{"compound": "monoclinic Pb3CdSn2S6", "space_group": "C2/m", "method": "hybrid DFT (HSE06)", "calculated Eg (direct) [eV]": 0.731}
{"compound": "trigonal In2AlSb3", "space_group": "P3m1", "method": "hybrid DFT (HSE06)", "calculated Eg (direct) [eV]": 0.790}